DFT results

| crystal | symmetry | system | functional | mean electron mass [m_e] |
|---|---|---|---|---|
| CdI2-type hafnium diselenide | - | two-dimensional (2D) nanosheet, N = 4 layers | rev-vdW-DF2 | 0.32 |
| HgZnCd2Te4 | No. 8 | - | DFT (PBEsol) | 0.03 |